Simulation summary

When CsAlP2Se3S4 [C2] is calculated with r2SCAN+rVV10, the Cs-site V_zz is 7.08 ×10²¹ V/m², the (V_xx − V_yy)/V_zz at the Cs site is 0.41, the Cs NQCC (absolute value) is 0.587 MHz, the frequency of the uppermost Cs NQR line is 0.124 MHz, the Al-site V_zz is -0.73 ×10²¹ V/m² and the (V_xx − V_yy)/V_zz at the Al site is 0.37.
We ran r2SCAN on Au6ZnGe [I4/mmm] and found that its real relative permittivity (n² − k²) at 633 nm is -15 and its imaginary part of the dielectric constant at a wavelength of 633 nm is 13.
When GdLuS₃ [Cmcm, no. 63] is calculated with r2SCAN, the conduction-band density-of-states effective mass is 0.39 m0, the N_c at 300 K is 6e+18 per cm³, the gap to the next-higher conduction band in the same spin channel is 0.85 eV, the energy of the opposite-spin conduction band minimum above the CBM is 0.18 eV, the effective mass (holes) is 0.71 m0 and the hole density-of-states effective mass is 0.69 m0.
When Cs₂CaFeI₆ [C2/m, no. 12] is calculated with r2SCAN+U+rVV10 shifted to the HSE06 gap, the refractive index at 589 nm in a direction 28° from the a axis is 1.99, the RI at 589 nm (vibration direction 6° from b) is 2.00 and the refractive index at 26° from [001] at a wavelength of 589 nm is 2.01.
When Ni₃Ge [P6₃/mmc, no. 194] is calculated with r2SCAN, the V/N is 11.0 Å³ per atom.
We ran r2SCAN on Yb2Ge [Pnma] and found that its bare intraband plasma frequency ħω_p is 1.10 eV, its minimum unscreened plasma energy over polarizations is 0.87 eV, its energy of the lowest plasmon mode is 13.08 eV, its solar energy absorption of an opaque layer is 54 %, its visible light transmittance of a 10 nm film is 25 % and its width of the hyperbolic region is 0.00 eV.
We ran r2SCAN on Er₅Ru₁₉P₁₂ [P6̄2m, no. 189] and found that its plasma energy is 2.08 eV, its rms band velocity at the Fermi level is 2.46 ×10⁵ m/s, its resistivity–mean free path product (ρλ) is 29.7 ×10⁻¹⁶ Ω m², its ω_p,min is 1.36 eV, its maximum plasma energy ħω_p is 3.06 eV and its resistivity–mean free path product along the best axis is 14.0 ×10⁻¹⁶ Ω m².
When LaNi4B4 [P42/n] is calculated with r2SCAN, the elastic stiffness C16 is 29.6 GPa.
When Zr4TaIn3 [I4/mmm] is calculated with r2SCAN, the g(E_F) is 0.33 per eV per atom.
When Hf₄AuIn [P4/mmm, no. 123] is calculated with r2SCAN, the bare intraband plasma frequency ħω_p is 3.07 eV, the minimum unscreened plasma energy over polarizations is 3.00 eV, the energy of the lowest plasmon mode is 14.80 eV, the solar energy absorption of an opaque layer is 45 %, the visible light transmittance of a 10 nm film is 18 % and the width of the hyperbolic region is 0.00 eV.
We ran r2SCAN on Cu₂NiGeS₄ [C2, no. 5] and found that its rate of change of the band gap with pressure is -12.9 meV/GPa, its calculated band-gap deformation potential dE_g/d ln V is 1.07 eV, its calculated logarithmic volume derivative of the minimum direct bandgap is 0.53 eV, its fractional change in magnetic moment per fractional change in volume is 0.50 and its bulk modulus B is 83.5 GPa.
We ran r2SCAN+rVV10 on Bi10Te3 [R-3m] and found that its Bi 6s contribution to N(E_F) in states per eV per Bi atom is 0.006, its Bi 6p contribution to N(E_F) in states per eV per Bi atom is 0.057, its Te 5s contribution to N(E_F) in states per eV per Te atom is 0.010 and its Te 5p contribution to N(E_F) in states per eV per Te atom is 0.019.